Simulation summary

With HISS, we obtain for O added to a regular As-As bond near the interface of Al2O3 on the As-terminated (001) face of GaAs (1.0 Å into the GaAs from interface 1, the upper As-terminated (001) face of GaAs against Al2O3) (remark: one site in one model; the passivant doesn't stay bonded at the defect; the defect moves or rebonds away from this site; includes a wider rearrangement of the stack; the same calculation in HSE06 missed its lab check) a transition level above valence band of GaAs (0/-2) of 0.85 eV.

With DFT-r2SCAN, we obtain for missing As atom near the interface of a HfO2 film on GaAs(110) (5.0 Å into the GaAs from interface 1, the upper (110) face of GaAs against HfO2, at a site bonded to 4 Ga) (remark: one site in one model; a metastable level in HSE06; the same calculation in HSE06 missed its lab check) a transition level above valence band of GaAs (+1/0) of 0.53 eV and a transition level above valence band of GaAs (0/-1) of 0.53 eV.